Simulation summary

Within r²SCAN+rVV10//rev-vdW-DF2, AlH₂(N(CH₃)₂) on the Al/Ni termination of NiAl(110) (remark: the same calculation in rev-vdW-DF2 missed its lab check on binding energies) is found to have a ΔG of adsorption at 200 °C and a pressure of 10 Pa, harmonic adsorbate model of -1.39 eV, a ΔG of adsorption at 300 °C and a pressure of 10 Pa, harmonic adsorbate model of -1.11 eV and a ΔG of adsorption at 400 °C and a pressure of 10 Pa, harmonic adsorbate model of -0.83 eV.

Within optB88-vdW//rev-vdW-DF2, adsorbed HCHO on Mo(111) (remark: the same calculation in rev-vdW-DF2 missed its lab check on binding energies) is found to have a ΔG of adsorption at 200 °C and a pressure of 10 Pa, harmonic adsorbate model of -0.92 eV, a ΔG of adsorption at 300 °C and a pressure of 10 Pa, harmonic adsorbate model of -0.67 eV and a ΔG of adsorption at 400 °C and a pressure of 10 Pa, harmonic adsorbate model of -0.41 eV.

Within r²SCAN+rVV10//rev-vdW-DF2, CH₃F adsorbed on the N-terminated (10-11) surface of ε-TaN (remark: the same calculation in rev-vdW-DF2 missed its lab check on binding energies) is found to have a ΔG of adsorption at 200 °C and a pressure of 10 Pa, harmonic adsorbate model of 0.13 eV, a ΔG of adsorption at 300 °C and a pressure of 10 Pa, harmonic adsorbate model of 0.35 eV and a ΔG of adsorption at 400 °C and a pressure of 10 Pa, harmonic adsorbate model of 0.56 eV.

Al(CH3CH(CH2)CH3)2(hfac) adsorbed on Al-terminated θ-CuAl2(001) (hfac: hexafluoroacetylacetonate) was studied in rev-vdW-DF2 (remark: this method missed its lab check on binding energies), where its ΔG of adsorption at 200 °C and a pressure of 10 Pa, harmonic adsorbate model equals -1.09 eV, its ΔG of adsorption at 300 °C and a pressure of 10 Pa, harmonic adsorbate model equals -0.75 eV and its ΔG of adsorption at 400 °C and a pressure of 10 Pa, harmonic adsorbate model equals -0.41 eV.

Within RPBE//rev-vdW-DF2, Zn adatom on Ru(0001) (remark: the same calculation in rev-vdW-DF2 missed its lab check on binding energies) is found to have a ΔG of adsorption at 200 °C and a pressure of 10 Pa, harmonic adsorbate model of -0.22 eV, a ΔG of adsorption at 300 °C and a pressure of 10 Pa, harmonic adsorbate model of -0.02 eV and a ΔG of adsorption at 400 °C and a pressure of 10 Pa, harmonic adsorbate model of 0.18 eV.

SiF3N(CH3)2 adsorbed on Si-terminated C49-TiSi2(021) (axes a < c < b) was studied in r²SCAN+rVV10//rev-vdW-DF2 (remark: the same calculation in rev-vdW-DF2 missed its lab check on binding energies), where its ΔG of adsorption at 200 °C and a pressure of 10 Pa, harmonic adsorbate model equals 0.75 eV, its ΔG of adsorption at 300 °C and a pressure of 10 Pa, harmonic adsorbate model equals 1.01 eV and its ΔG of adsorption at 400 °C and a pressure of 10 Pa, harmonic adsorbate model equals 1.26 eV.

Br* on Si-terminated tetragonal WSi₂(112) was studied in r²SCAN+rVV10//rev-vdW-DF2 (remark: the same calculation in rev-vdW-DF2 missed its lab check on binding energies), where its ΔG of adsorption at 200 °C and a pressure of 10 Pa, harmonic adsorbate model equals -2.44 eV, its ΔG of adsorption at 300 °C and a pressure of 10 Pa, harmonic adsorbate model equals -2.24 eV and its ΔG of adsorption at 400 °C and a pressure of 10 Pa, harmonic adsorbate model equals -2.04 eV.

NiCp(NO) adsorbed on Ni/Si-terminated NiSi(111) was studied in r²SCAN+rVV10//rev-vdW-DF2 (remark: the same calculation in rev-vdW-DF2 missed its lab check on binding energies), where its ΔG of adsorption at 200 °C and a pressure of 10 Pa, harmonic adsorbate model equals -1.93 eV, its ΔG of adsorption at 300 °C and a pressure of 10 Pa, harmonic adsorbate model equals -1.66 eV and its ΔG of adsorption at 400 °C and a pressure of 10 Pa, harmonic adsorbate model equals -1.38 eV.

MoOBr₂ adsorbed on the Mo/N-terminated (001) surface of β-Mo₂N was studied in rev-vdW-DF2 (remark: this method missed its lab check on binding energies; some starts fell apart, so it may be short-lived), where its ΔG of adsorption at 200 °C and a pressure of 10 Pa, harmonic adsorbate model equals -3.36 eV, its ΔG of adsorption at 300 °C and a pressure of 10 Pa, harmonic adsorbate model equals -3.05 eV and its ΔG of adsorption at 400 °C and a pressure of 10 Pa, harmonic adsorbate model equals -2.75 eV.

SiH₃OCH(CH₂N(CH₃)₂)(CH₃)* on Ni-terminated δ-Ni₂Si(100) (b < a < c setting) was studied in r²SCAN+rVV10//rev-vdW-DF2 (remark: the same calculation in rev-vdW-DF2 missed its lab check on binding energies; some starts fell apart, so it may be short-lived), where its ΔG of adsorption at 200 °C and a pressure of 10 Pa, harmonic adsorbate model equals -2.02 eV, its ΔG of adsorption at 300 °C and a pressure of 10 Pa, harmonic adsorbate model equals -1.71 eV and its ΔG of adsorption at 400 °C and a pressure of 10 Pa, harmonic adsorbate model equals -1.40 eV.

adsorbed C₂H₂ on Ir(211) was studied in rev-vdW-DF2 (remark: this method missed its lab check on binding energies), where its ΔG of adsorption at 200 °C and a pressure of 10 Pa, harmonic adsorbate model equals -2.13 eV, its ΔG of adsorption at 300 °C and a pressure of 10 Pa, harmonic adsorbate model equals -1.86 eV and its ΔG of adsorption at 400 °C and a pressure of 10 Pa, harmonic adsorbate model equals -1.60 eV.

Al(C₂H₅)Cl₂/CoAl(110) with mixed Al/Co termination was studied in RPBE//rev-vdW-DF2 (remark: the same calculation in rev-vdW-DF2 missed its lab check on binding energies; some starts fell apart, so it may be short-lived), where its ΔG of adsorption at 200 °C and a pressure of 10 Pa, harmonic adsorbate model equals 0.57 eV, its ΔG of adsorption at 300 °C and a pressure of 10 Pa, harmonic adsorbate model equals 0.84 eV and its ΔG of adsorption at 400 °C and a pressure of 10 Pa, harmonic adsorbate model equals 1.10 eV.

Within r²SCAN+rVV10//rev-vdW-DF2, Al(CH₃CH(CH₂)CH₃)I2(ads) on Al₃Ti(110) with outermost Al layer (remark: the same calculation in rev-vdW-DF2 missed its lab check on binding energies; an adsorbate has partly split; some starts fell apart, so it may be short-lived) is found to have a ΔG of adsorption at 200 °C and a pressure of 10 Pa, harmonic adsorbate model of -0.78 eV, a ΔG of adsorption at 300 °C and a pressure of 10 Pa, harmonic adsorbate model of -0.50 eV and a ΔG of adsorption at 400 °C and a pressure of 10 Pa, harmonic adsorbate model of -0.21 eV.

Within rev-vdW-DF2, adsorbed Al(C₂H₅)Cl₂ on Al-terminated RuAl(100) (remark: this method missed its lab check on binding energies) is found to have a ΔG of adsorption at 200 °C and a pressure of 10 Pa, harmonic adsorbate model of -0.87 eV, a ΔG of adsorption at 300 °C and a pressure of 10 Pa, harmonic adsorbate model of -0.59 eV and a ΔG of adsorption at 400 °C and a pressure of 10 Pa, harmonic adsorbate model of -0.31 eV.

Within optB88-vdW//rev-vdW-DF2, Co(tmeda)Cl2 adsorbed on Si-terminated CoSi2(111) (tmeda: tetramethylethylenediamine) (remark: the same calculation in rev-vdW-DF2 missed its lab check on binding energies; some starts fell apart, so it may be short-lived) is found to have a ΔG of adsorption at 200 °C and a pressure of 10 Pa, harmonic adsorbate model of -0.62 eV, a ΔG of adsorption at 300 °C and a pressure of 10 Pa, harmonic adsorbate model of -0.34 eV and a ΔG of adsorption at 400 °C and a pressure of 10 Pa, harmonic adsorbate model of -0.07 eV.

Within RPBE//rev-vdW-DF2, adsorbed IrI₃ on the Si-terminated (011) facet of IrSi (axes chosen so that b < a < c) (remark: the same calculation in rev-vdW-DF2 missed its lab check on binding energies) is found to have a ΔG of adsorption at 200 °C and a pressure of 10 Pa, harmonic adsorbate model of -2.01 eV, a ΔG of adsorption at 300 °C and a pressure of 10 Pa, harmonic adsorbate model of -1.71 eV and a ΔG of adsorption at 400 °C and a pressure of 10 Pa, harmonic adsorbate model of -1.41 eV.

Rh(CH2CHCHCH2)Cp adsorbed on Rh(211) was studied in RPBE//rev-vdW-DF2 (remark: the same calculation in rev-vdW-DF2 missed its lab check on binding energies), where its ΔG of adsorption at 200 °C and a pressure of 10 Pa, harmonic adsorbate model equals 0.01 eV, its ΔG of adsorption at 300 °C and a pressure of 10 Pa, harmonic adsorbate model equals 0.30 eV and its ΔG of adsorption at 400 °C and a pressure of 10 Pa, harmonic adsorbate model equals 0.57 eV.

Within rev-vdW-DF2, CH₄ on Si-terminated RhSi(011) (MnP prototype, axes b < a < c) (remark: this method missed its lab check on binding energies) is found to have a ΔG of adsorption at 200 °C and a pressure of 10 Pa, harmonic adsorbate model of 0.66 eV, a ΔG of adsorption at 300 °C and a pressure of 10 Pa, harmonic adsorbate model of 0.81 eV and a ΔG of adsorption at 400 °C and a pressure of 10 Pa, harmonic adsorbate model of 0.96 eV.

Within optB88-vdW//rev-vdW-DF2, IrAl(110) slab with Al/Ir termination carrying adsorbed Al(CH₃CH(CH₂)CH₃)Cl₂ (remark: the same calculation in rev-vdW-DF2 missed its lab check on binding energies) is found to have a ΔG of adsorption at 200 °C and a pressure of 10 Pa, harmonic adsorbate model of -0.80 eV, a ΔG of adsorption at 300 °C and a pressure of 10 Pa, harmonic adsorbate model of -0.51 eV and a ΔG of adsorption at 400 °C and a pressure of 10 Pa, harmonic adsorbate model of -0.23 eV.

Si(CH3)3(N(C(CH3)(NCH(CH3)2))(CH(CH3)2)) adsorbed on Cu(111) was studied in r²SCAN+rVV10//rev-vdW-DF2 (remark: the same calculation in rev-vdW-DF2 missed its lab check on binding energies), where its ΔG of adsorption at 200 °C and a pressure of 10 Pa, harmonic adsorbate model equals 0.27 eV, its ΔG of adsorption at 300 °C and a pressure of 10 Pa, harmonic adsorbate model equals 0.55 eV and its ΔG of adsorption at 400 °C and a pressure of 10 Pa, harmonic adsorbate model equals 0.82 eV.

Within rev-vdW-DF2, Al(CH3)3 adsorbed on Al/Sc-terminated Al3Sc(111) (remark: this method missed its lab check on binding energies) is found to have a ΔG of adsorption at 200 °C and a pressure of 10 Pa, harmonic adsorbate model of 0.26 eV, a ΔG of adsorption at 300 °C and a pressure of 10 Pa, harmonic adsorbate model of 0.53 eV and a ΔG of adsorption at 400 °C and a pressure of 10 Pa, harmonic adsorbate model of 0.80 eV.

adsorbed O₂ on Si-terminated NiSi₂(111) was studied in rev-vdW-DF2 (remark: this method missed its lab check on binding energies; some starts fell apart, so it may be short-lived), where its ΔG of adsorption at 200 °C and a pressure of 10 Pa, harmonic adsorbate model equals -0.81 eV, its ΔG of adsorption at 300 °C and a pressure of 10 Pa, harmonic adsorbate model equals -0.59 eV and its ΔG of adsorption at 400 °C and a pressure of 10 Pa, harmonic adsorbate model equals -0.37 eV.

Within r²SCAN+rVV10//rev-vdW-DF2, adsorbed SiBr₃Cl on Si-terminated Mo₃Si(110) (remark: the same calculation in rev-vdW-DF2 missed its lab check on binding energies) is found to have a ΔG of adsorption at 200 °C and a pressure of 10 Pa, harmonic adsorbate model of 0.65 eV, a ΔG of adsorption at 300 °C and a pressure of 10 Pa, harmonic adsorbate model of 0.90 eV and a ΔG of adsorption at 400 °C and a pressure of 10 Pa, harmonic adsorbate model of 1.16 eV.

SiCl₃I* on the Si-terminated hexagonal MoSi₂(10-11) surface was studied in r²SCAN+rVV10//rev-vdW-DF2 (remark: the same calculation in rev-vdW-DF2 missed its lab check on binding energies), where its ΔG of adsorption at 200 °C and a pressure of 10 Pa, harmonic adsorbate model equals 0.73 eV, its ΔG of adsorption at 300 °C and a pressure of 10 Pa, harmonic adsorbate model equals 0.99 eV and its ΔG of adsorption at 400 °C and a pressure of 10 Pa, harmonic adsorbate model equals 1.24 eV.